DFT (LDA) run on tetragonal ordered InAs0.5Sb0.5 [I-42d], point defect S_As, substituted fraction x = 1/8 (remark: doubtful: it includes the strain energy of another functional's geometry) finished: substitution energy = -0.2 eV
PET-OMat-S (machine-learned potential) run on CaIrP [P213], Co substituting for Ir, 1 in 8 finished: substitution energy = 0.5 eV
PET-MAD-S 1.6 (machine-learned potential) run on tetragonal Si4CGe3 [I-42m], point defect B_C, substituted fraction x = 1/8 finished: substitution energy = -0.5 eV
hybrid DFT (HSE06) run on monoclinic CsRbTe3 [Cc], point defect As_Te (5-fold site), substituted fraction x = 1/18 (remark: doubtful: it includes the strain energy of another functional's geometry) finished: substitution energy = 0.6 eV
DFT (LDA) run on orthorhombic InGa6As7 [Imm2], point defect Be_Ga (site 2 of 3), substituted fraction x = 1/12 (remark: doubtful: it includes the strain energy of another functional's geometry) finished: substitution energy = 0.6 eV
LAK run on monoclinic SrB2S4 [P2/m], point defect Te_S (site 2 of 2), substituted fraction x = 1/16 (remark: doubtful: it includes the strain energy of another functional's geometry) finished: substitution energy = 2.0 eV
PET-OMAD-S (machine-learned potential) run on tetragonal La2Ir4NiGe3 [P-4m2], point defect Au_Ir (site 1 of 3), substituted fraction x = 1/12 finished: substitution energy = 0.7 eV
PET-MAD-S 1.6 (machine-learned potential) run on trigonal AgCuAl2 [P3m1], point defect Zn_Al (next to 3 Ag and 9 Al), substituted fraction x = 1/18 finished: substitution energy = 0.1 eV
AM05 run on rhombohedral Ba3NiO4 [R-3c], point defect La_Ba, substituted fraction x = 1/12 (remark: doubtful: it includes the strain energy of another functional's geometry) finished: substitution energy = -1.5 eV
hybrid DFT (HSE06) run on CuAu-ordered CuInS2 [P-4m2], Cr substituting for In, 1 in 8 (remark: doubtful: it includes the strain energy of another functional's geometry) finished: substitution energy = 0.6 eV
hybrid DFT (HSE06) run on La2GaAl7 [P4mm], Y substituting for La (next to 12 Al and 4 Ga), 1 in 8 finished: substitution energy = 0.7 eV
OFR2 run on monoclinic Zr2AuAl2 [C2/m], point defect Ag_Au, substituted fraction x = 1/6 (remark: doubtful: it includes the strain energy of another functional's geometry) finished: substitution energy = 1.1 eV
AM05 run on orthorhombic NbCo3Ni3Al [Amm2], point defect Sn_Al, substituted fraction x = 1/4 (remark: doubtful: it includes the strain energy of another functional's geometry) finished: substitution energy = 1.0 eV
MACE-MPA-0 (machine-learned potential) run on hexagonal Sc4C2SSe [P-6m2], point defect P_C, substituted fraction x = 1/8 finished: substitution energy = -1.3 eV
DFT (r2SCAN) run on ZrSn3S4Se4 [Cm], Al substituting for Sn (next to 2 S and 4 Se), 1 in 6 finished: substitution energy = -0.6 eV
DFT (PBEsol) run on ZrVN2 [I41/amd], Co substituting for V, 1 in 8 (remark: not the ground state; doubtful) finished: substitution energy = 2.2 eV
PET-OMat-S (machine-learned potential) run on hexagonal ordered Ti5Ge1.5Si1.5 [P-62m], point defect Al_Si, substituted fraction x = 1/6 finished: substitution energy = 1.4 eV
DFT (PBEsol) run on In2Si2O7 [Fd-3m], Cd substituting for In, 1 in 8 finished: substitution energy = 2.4 eV
PET-OMat-S (machine-learned potential) run on tetragonal Pd9Ni2Te [P4/mmm], point defect Mn_Pd (site 2 of 4), substituted fraction x = 1/18 finished: substitution energy = -0.9 eV
DFT (r2SCAN) run on tetragonal ordered GaAs0.8Sb0.2 [I-4], point defect Cd_Ga (next to 4 As), substituted fraction x = 1/20 (remark: doubtful) finished: substitution energy = 0.9 eV
DFT (r2SCAN) run on tetragonal Mg2Rh5GaB2 [P4/mbm], point defect Sn_Ga, substituted fraction x = 1/4 finished: substitution energy = 0.8 eV
hybrid DFT (HSE06) run on orthorhombic Au5Cu3 [Cmmm], point defect Cd_Au (site 1 of 3), substituted fraction x = 1/20 finished: substitution energy = -0.3 eV
DFT (r2SCAN) run on rhombohedral ZnIn2SnO6 [R3], point defect Ge_Sn, substituted fraction x = 1/7 finished: substitution energy = 0.2 eV
DFT (PBEsol) run on hexagonal Ba3FeN3 [P63/m], point defect O_N, substituted fraction x = 1/12 finished: substitution energy = -2.6 eV
r2SCAN+D3(BJ) run on triclinic TaW3S3Se5 [P1], vanadium at the W position (next to 1 S and 5 Se), substituted fraction x = 1/6 finished: substitution energy = -0.2 eV
r2SCAN+D3(BJ)-ATM run on La5Si3O [Fmmm], S substituting for O, 1 in 4 finished: substitution energy = 2.8 eV
DFT (PBEsol) run on monoclinic Pt2PdNi3 [C2], point defect Ga_Ni (site 3 of 3), substituted fraction x = 1/18 finished: substitution energy = -1.2 eV
DFT (PBEsol) run on rhombohedral Ba3Cr2O8 [R-3m], point defect Mn_Cr, substituted fraction x = 1/4 finished: substitution energy = 1.2 eV
SevenNet-l3i5 (machine-learned potential) run on Hf4S4Se3Te [P3m1], As substituting for S (site 1 of 4), 1 in 12 (remark: doubtful: it includes the strain energy of another functional's geometry) finished: substitution energy = 2.2 eV
rVV10 run on 1T-TiS2, point defect Nb_Ti, substituted fraction x = 1/9 finished: substitution energy = 0.9 eV
DFT (r2SCAN) run on trigonal Sr3ZrAl2O9 [P-3m1], point defect Sn_Al, substituted fraction x = 1/4 finished: substitution energy = 2.0 eV
SevenNet-l3i5 (machine-learned potential) run on rhombohedral CoNi2CuAl4 [R-3m], point defect Pd_Ni, substituted fraction x = 1/8 finished: substitution energy = -0.1 eV